crystal, symmetry, case, functional, remark, substitution energy [eV]
In2Ga2AlSb5, R3m, "Ge(Al), on 1 of 4 sublattice sites", r2SCAN+D3(BJ)-ATM, doubtful: it includes the strain energy of another functional's geometry, 1.14
wurtzite GaN, P63mc, "Mn substituting for Ga, 1 in 18", PBE, -, 1.67
GaAlO3, R32, "Sn(Al), on 1 of 8 sublattice sites", optB88-vdW, doubtful: it includes the strain energy of another functional's geometry, 6.48
galena (PbS), Fm-3m, "Br substituting for S, 1 in 16", PET-OMAD-S (machine-learned potential), -, -0.10
HfSTe, P3m1, "I(S), on 1 of 9 sublattice sites", PBE+D3(BJ), -, 1.15
Li2NbBiO6, R3, "Pb(Li) (site 1 of 2), on 1 of 14 sublattice sites", PBEsol, -, 1.16
orthorhombic ruthenium diboride, -, "Co(Ru), on 1 of 8 sublattice sites", PBEsol, -, 0.74
Co3NiSi4, R3, "Cu(Ni), on 1 of 4 sublattice sites", MACE-MPA-0 (machine-learned potential), -, 1.46
C15 HfV2, -, "Ta(Hf), on 1 of 8 sublattice sites", r²SCAN, -, -0.52
PbSb2Te4, R-3m, "P(Te) (3-fold site), on 1 of 16 sublattice sites", r2SCAN+rVV10, -, 1.07
CaTaFe4, F-43m, "Hf(Ta), on 1 of 4 sublattice sites", PET-OMat-S (machine-learned potential), -, -0.54
TaRuSb, F-43m, "W substituting for Ta, 1 in 8", PBEsol, doubtful, 1.90
TaWO4, Cmmm, "N(O) (next to 2 Ta and 1 W), on 1 of 16 sublattice sites", r²SCAN, -, 2.48
β-silicon nitride, -, "O(N) (site 2 of 2), on 1 of 16 sublattice sites", PBEsol, -, 1.10
TaMoSe3Te, P3m1, "P substituting for Se (site 1 of 3), 1 in 12", rev-vdW-DF2, -, 0.98
HfSnO4, P-3m1, "P substituting for O (next to 3 Sn), 1 in 16", PBEsol, doubtful: it includes the strain energy of another functional's geometry, 4.54